DFT results

At the LDA level, Ge5S2SeTe2 (space group I4mm) (remark: doubtful: the gap is so narrow that the bands may be inverted) shows an orientationally averaged effective hole mass (harmonic average) of 0.137 mₑ.
According to SOGGA, Al6AsGa2N6P (space group Cm) (uniaxial strain ε = +3% along [100]) has an energy relative to the unstrained structure of 8.502 meV atom⁻¹ and a uniaxial stress σ (positive in tension) of 7.164 GPa.